According to CHGNet 0.3.0 (machine-learned potential), cubic perovskite SrFeO3 (Pm-3m) has a mean atomic volume of 12.0 Å^3/atom.

At the r²SCAN level, TaVCN (P31m, #157) (ε_[11-20] = -0.75%, uniaxial) shows a mean atomic volume of 10.0 Å^3/atom.

At the PBEsol level, Sc3In3GaN7 (R3m) (+2.25% biaxial strain in the (0001) plane) shows a mean atomic volume of 11.9 Å^3/atom.

According to PBE, Mn4Al13P4 (F-43m, #216) has a mean atomic volume of 14.7 Å^3/atom.